Computed values

r2SCAN+U run on VMnSbO₆ (#60), at 300 K finished: frequency at which the normalised accumulated lattice thermal conductivity for 100 nm crystallites reaches 50% = 98 cm^-1, frequency at which the normalised accumulated lattice thermal conductivity for 100 nm crystallites reaches 90% = 247 cm^-1